Calculated properties

[HSE06 (partly with r²SCAN force constants) + T-matrix and Boltzmann transport] GaAs, Ga-site Zr (Zr_{Ga}), charge +1, no free-carrier scattering (remark: the same calculation in r2SCAN missed its lab check on dopants that give free carriers; the defect's scattering is probably a little low; from a small supercell, whose images affect the defect strongly): lattice thermal conductivity at 300 K (1e17 defects/cm³) = 46.1 W/(m K), lattice thermal conductivity at 300 K (1e18 defects/cm³) = 45.5 W/(m K), lattice thermal conductivity at 300 K (1e19 defects/cm³) = 40.6 W/(m K), lattice thermal conductivity at 300 K (1e20 defects/cm³) = 25.3 W/(m K), lattice thermal conductivity at 300 K (1e21 defects/cm³) = 10.1 W/(m K)
[rev-vdW-DF2 with HSE06 band edges] C (Fd-3m), interstitial Ag, with the pure elements as reservoirs (remark: a lower state may be missing; not converged with the cell's size; not checked against measurements): formation energy with Fermi level in mid gap = 24.39 eV, most stable charge with Fermi level in mid gap = 0.00 e